First-principles data

Formula, Symmetry, System, Functional, Remark, Substitution energy [eV]
ordered Mg₀.₈₇₅Zn₀.₁₂₅O, "Cm, #8", "fluorine at the oxygen position (site 3 of 8), site fraction 1/32", SevenNet-0+D3(BJ) (machine-learned potential), -, -0.31
palladium monoselenide (PdSe), "P4₂/m, #84", "germanium at the selenium position, site fraction 1/16", r2SCAN-L, doubtful: it includes the strain energy of another functional's geometry, 0.99